DFT results

Q: What does PET-MAD-S 1.6 (machine-learned potential) give for orthorhombic HfZr3N2 (Amm2, #38)?
A: The frequency of the lowest Γ-point optical mode (negative values denote imaginary frequencies) is 53.07 cm⁻¹.

Q: What does DFT (PBEsol) give for kesterite-type ZnCu2GeTe4 (uniaxial strain ∥ [100]: -1%) (remark: without LO-TO splitting)?
A: The maximum zone-center phonon frequency (no LO-TO splitting) is 213 cm⁻¹.

Q: What does SevenNet-l3i5 (machine-learned potential) give for tetragonal K2CsBr3 (I4/mmm, #139)?
A: The incompressibility is 12 GPa.

Q: What does r2SCAN+D3(BJ) give for orthorhombic Li3PSe4 (lithium tetraselenophosphate) (Pmn2_1, #31) (under 1.5 GPa pressure)?
A: The ⟨ε∞⟩ is 4.702 and the long-wavelength refractive index n∞ averaged over polarisation directions is 2.168.